Calculated properties

r2SCAN molecular dynamics run on clean W(100), one impact of a neutral 25 eV He atom, incident along the normal, on a line that passes 1.18 Å from W at the top and 1.79 Å from W at the top, slab at 0 K, depths below the host's highest atom, negative above it (remark: one trajectory, not a mean) finished: kinetic energy of the target slab 0.4 fs into the simulation = 0.00 eV, kinetic energy of the target slab 2.3 fs into the simulation = 0.00 eV, kinetic energy of the target slab 4.1 fs into the simulation = 0.00 eV, kinetic energy of the target slab 6 fs into the simulation = 0.00 eV, kinetic energy of the target slab 8 fs into the simulation = 0.01 eV, kinetic energy of the target slab 10.3 fs into the simulation = 0.13 eV
PBEsol on HSE06 geometries run on AlN, Zr_Al–Mg_Al center, charge +1, spin 1/2, about Cs symmetry, nucleus: Zr with 5 N at 2.03 to 2.91 Å, part of the defect, 5.03 Å from the atom with the most spin (remark: rough, as it's sensitive to the k-mesh; the isotropic part lacks core polarization) finished: b(⁹¹Zr) (axial hf coupling, A∥ = a + 2b) = -0.86 MHz
r2SCAN+rVV10 run on Br adsorbed on clean Si(111)-2×2 (adatom and rest-atom structure), 3.9 atoms/nm², 1.53 nm² cell finished: back-bond scission count per cell = 0
RPBE run on Pd at the Ir(111)/α-quartz SiO2(0001) coincidence interface with O-terminated SiO2, one solute atom per 0.83 nm², matched at 13:4 surface cells, rotated by 13.9°, SiO2 strained by -0.4% and -0.4% (remark: the same calculation in r2SCAN missed its lab check; an idealized interface, with no sites tried inside the SiO2; the partner has distorted; the fracture surfaces are metastable; the bare oxygen-rich face may have a lower form) finished: Rice-Wang ΔW_sep per solute, solute retained on the cleaved Ir surface (< 0 embrittling) = 0.33 eV
r2SCAN molecular dynamics run on amorphous SiO2 with free OH at a surface density of 1.4 groups/nm², one impact of a neutral 25 eV Kr atom, incident along the normal, on a line that passes 0.34 Å from O 0.6 Å below the top and 1.46 Å from Si 1.2 Å below the top, slab at 0 K, at the moment of the greatest force on the projectile (remark: one trajectory, not a mean; a learned potential made the glass) finished: force acting on the projectile = 16.3 eV/Å, distance from the impinging particle to its closest oxygen neighbor = 1.90 Å, depth of the incident particle beneath the highest host atom (negative when above) = -0.85 Å
r2SCAN ΔSCF on r2SCAN+rVV10 geometries run on (0001)-oriented hexagonal La2O3 with a hydroxylated surface carrying 10.0 OH sites per nm², O atom (in C4H13N2OTi; bonded to H and Ti; accepting an H bond from O) of the adsorbed product of the step O-Ti(NMe2)3* + H2O → O-Ti(NMe2)2(OH)* + HNMe2 (earlier: Ti(NMe2)4 binds at O-H and loses NMe2 as HNMe2), coverage 0.83 per nm² (remark: its lab check passed, but had no case like this; one of several forms of this termination; the surface is metastable, as it has a lower form; the substrate's O line converged slowly; the product may have lower forms) finished: initial-state contribution to the substrate-referenced oxygen 1s binding-energy shift = 1.41 eV
rev-vdW-DF2 run on clean Al(111), ordered monolayer of the carboxylic acid C13H26O2 (R-COOH → RCOO* + ½ H2, R = dodecyl), 3.63 molecules per nm², 1 per cell (remark: not checked against measurements) finished: bare-surface work function Φ0 = 4.30 eV
optB88-vdW//rev-vdW-DF2 run on reaction NiCp(NO)* → Ni(NO)* + (Cp)* on Ni/Si-terminated NiSi(111) precovered with 5.2 Cl per nm², 1.16 nm² cell (remark: the same calculation in rev-vdW-DF2 missed its lab check on clean surfaces' barriers; the layer rearranges into a higher form than its reference, and a lower one may exist; the saddle has no imaginary mode on a rigid slab; the surface itself rearranges; the search may have missed a lower arrangement of the layer; a lower path may have been missed; DFT didn't follow the whole path) finished: Ea from the adsorbed reactant = 1.97 eV
HSE06 hybrid DFT run on 4H-SiC (P6_3mc, hexagonal), V_Si–B_C center, on the hexagonal site of Si and the quasi-cubic site of C, net spin 1 μB at charge +2 and 0 μB at charge +1, in a metastable form at charge +1 (remark: it has rearranged away from the named sites; a lower state was found; one charge is never the lowest (negative U); the same atoms are lower as another defect; such barriers missed their lab check, and real ones can be far lower) finished: Eb,n (classical, CC diagram, q = +2 before capture) = 1.74 eV, activation barrier for capture of an electron at charge +2, Marcus model = 1.70 eV, Eb,p (classical, CC diagram, q = +1 before capture) = 1.58 eV, Marcus hole-capture barrier, q = +1 = 0.76 eV
rev-vdW-DF2//r2SCAN+rVV10 run on bulk crystalline CuBr (F-43m), etch reaction CuBr(s) + 2 NH3(g) → CuBr(NH3)2(g) (remark: only r2SCAN+rVV10 has a lab check's verdict) finished: energy of the overall reaction per atom removed = 0.12 eV
r2SCAN on HSE06 geometries run on ZnO, N_O–In_Zn center, charge +1, spin 1/2, about C1 symmetry, nucleus: O with 4 Zn at 1.97 to 1.99 Å, 3.14 Å from the atom with the most spin (remark: in a test radical the isotropic part was over 25% off the all-electron value) finished: isotropic hyperfine interaction with the oxygen-17 nucleus = -8.99 MHz, anisotropic ¹⁷O hyperfine coupling constant b (A∥ = a + 2b) = -7.26 MHz
harmonic transition-state theory on optB88-vdW//rev-vdW-DF2 run on the reaction H2O2* → OOH* + H* on Ir(111) precovered with 1.9 (EtCp) per nm², 1.61 nm² cell (remark: the same calculation in rev-vdW-DF2 missed its lab check on clean surfaces' barriers; an adsorbed state may be short-lived) finished: common logarithm of the rate constant of the back reaction in s⁻¹ per site, at 300 °C and unit coverages = 8.8
HISS run on near-interface H interstitial in the o-HfO2(100)/a-SiO2 stack, 1.0 Å into the amorphous SiO2 from interface 2, bonded to 1 O at charge +1, bonded to 1 Hf + 1 Si at charge -1 (remark: one site in one model; a metastable level in HSE06; the H stays a proton, with its electrons on the stack's own atoms; the same calculation in HSE06 missed its lab check) finished: Fermi energy, from the orthorhombic HfO2 VBM, at which charge states +1 and 0 are equally stable = 6.23 eV, Fermi energy, from the orthorhombic HfO2 VBM, at which charge states 0 and -1 are equally stable = 4.24 eV
DD-r2SCAN run on tetragonal rutile SnO2, Sb_Sn–N_O center, in its lowest form at each charge (remark: not checked against measurements) finished: minimum principal component of the elastic dipole tensor for q = 0 (positive = expansive) = -1.2 eV, intermediate eigenvalue of the elastic dipole tensor in charge state 0 (positive for lattice expansion) = -1.2 eV, largest principal value of the elastic dipole tensor in charge state 0 (positive for lattice expansion) = 0.0 eV
r2SCAN with semicore states run on Ga-Zn-O in the amorphous phase (Ga:Zn at. ratio 1:1), O atom (bonded to 1 Ga and 2 Zn at 1.81 to 1.93 Å), defect-free, quenched sample 3 (remark: such values missed their lab check; a learned potential made the glass; the sign means little, as η is near 1) finished: oxygen-17 quadrupolar coupling C_Q = 4.77 MHz
PBEsol on r2SCAN geometries run on NbAl3 (I4/mmm, tetragonal), In_Nb defect, rich limits set by the pure elements or spontaneous vacancies, ignoring other compounds (remark: not checked against measurements) finished: defect formation energy of dissolved In, Nb-rich chemical potentials, bulk In reference = 3.93 eV, defect formation energy of dissolved In, Al-rich chemical potentials, bulk In reference = 2.23 eV
r2SCAN meta-GGA run on amorphous InGaZnO4 of low density (5.24 g/cm³), O atom (bonded to 1 In, 1 Ga and 2 Zn; 3.83 Å from the defect) at interstitial H (charge +1; as a hydroxyl; nearest metals Zn at 2.5 Å, In at 2.7 Å, Zn at 3.0 Å, Zn at 3.1 Å and Ga at 3.4 Å) (remark: not checked against measurements; a learned potential made the glass; includes a lasting rearrangement of the glass; without the cell's charged background, about 0.2 eV higher per unit of positive charge; with the core hole its sign may differ) finished: ΔEB(O 1s, initial state) with respect to the pristine-film O average = 0.16 eV, initial-state oxygen 1s core-electron binding energy minus that of the same atom without the defect = 0.04 eV
DFT-LDA run on SrZrO3/BaZrO3 superlattice (perovskite structure, (111) orientation), 1 and 1 cation planes in turn, stress-free, space group Pmn21, pseudocubic axes a ≤ b ≤ c (remark: the same calculation in PBEsol on the r2SCAN+rVV10 structure missed its lab check) finished: ε∞ along a = 4.79, ε^∞_bb = 4.82, ε∞ along c = 4.82
r2SCAN+rVV10 run on HCOOH on clean GaAs(110), coverage 0.74 per nm², intact finished: surface distortion energy = 0.12 eV, adsorbate strain energy (distortion/interaction analysis) = 0.10 eV, ΔE_int of the deformed adsorbate and slab = -1.14 eV, nonlocal correlation contribution to the adsorption energy (dispersion) = -0.19 eV, ΔZPE_ads = 0.03 eV, highest harmonic ν̃ of the adsorbate = 3149 1/cm
r2SCAN meta-GGA run on magnesium and silicon co-doped Al0.75Sc0.25N, rocksalt phase, at 4.17% and 4.17% of the cation sites, respectively, stress-free, one quasi-random Al32Sc12Si2Mg2N48 cell (remark: the same calculation in r2SCAN+rVV10 missed its lab check) finished: energy relative to the wurtzite phase = 216.7 meV per formula unit
r2SCAN+rVV10 run on initially bare Rh(111), after adsorbing 8.0 F per nm², reaction 1/2 F2(g) → F(surface), 0.75 nm² cell (remark: this method missed its lab check; r2SCAN+rVV10's magnetism here may be an artefact) finished: mean ΔE_rxn from zero up to this coverage = -2.72 eV, incremental reaction energy, averaged from 5.4 per nm² up to this coverage = -2.54 eV
r2SCAN ΔSCF run on amorphous In-Ga oxide (In:Ga = 1:1), random atom, defect-free (remark: not checked against measurements; a learned potential made the glass) finished: ΔEB(O 1s) relative to the O average in the defect-free film (mean of 64 sites) = 0.04 eV, XPS binding-energy shift of O 1s from the oxygen average in the defect-free film (lowest value among 64 sites) = -1.23 eV, O 1s core-level shift (CLS) from the mean O 1s BE of the defect-free film, maximum across 64 sites = 1.05 eV, site-to-site variation (1σ) in the O 1s core-level shift across 64 sites = 0.45 eV, average O 1s BE shift for the 15 sites with 2 In and 1 Ga nearest neighbors (vs. the O mean in the defect-free film) = -0.19 eV, average O 1s BE shift for the 12 sites with 2 In and 2 Ga nearest neighbors (vs. the O mean in the defect-free film) = 0.35 eV
HSE06 hybrid DFT run on cubic Y2O3, F_O defect, net spin 1 μB at charge 0 and 0 μB at charge -1, in a metastable form at charge -1 (remark: the host itself traps this carrier about as well) finished: acceptor ionization energy (-/0) = 5.52 eV, (-/0) charge transition level below the CBM = 0.14 eV
HSE06 hybrid DFT run on MgAl2O4 spinel (Fd-3m), P on O's site, with the pure elements as reservoirs (remark: not checked against measurements) finished: formation energy with the Fermi level at midgap = 9.44 eV, favoured charge state with the Fermi energy at the middle of the band gap = 0.00 e, defect formation energy ΔHD,q (q = +3, EF = EV) = 0.75 eV, defect formation energy ΔHD,q (q = +1, EF = EV) = 6.20 eV, defect formation energy ΔHD,q (q = 0, EF = EV) = 9.44 eV, defect formation energy ΔHD,q (q = -1, EF = EV) = 13.39 eV